DFT results

HSE06 level and multiphonon plus radiative capture, with detailed balance gives the Cd–P complex in GaN a DLTS peak position of 954 K. HSE06 level and multiphonon plus radiative capture, with detailed balance predicts that Mg in Al8Ga28N36 has a DLTS peak position of 162 K. VASP (HSE06 on PBE+U geometries) predicts that mercury in Al₁₂Ga₂₁In₃N₃₆ has a DLTS peak position of 474 K, an optical emission energy Eem of 2.25 eV and a rate coefficient for radiative electron capture of 0.255 10⁻¹³ cm³/s. HSE06 level and multiphonon plus radiative capture, with detailed balance predicts that As in Al2Ga34N36 has a DLTS peak position of 308 K. HSE06 level and multiphonon plus radiative capture, with detailed balance gives the Li–O complex in Al₂₇Ga₉N₃₆ a DLTS peak position of 547 K. HSE06 level and multiphonon plus radiative capture, with detailed balance predicts that mercury in Al₁₇Ga₁₃In₆N₃₆ has a DLTS peak position of 581 K. HSE06 level and multiphonon plus radiative capture, with detailed balance predicts that Ca in Al16Ga20N36 has a DLTS peak position of 444 K.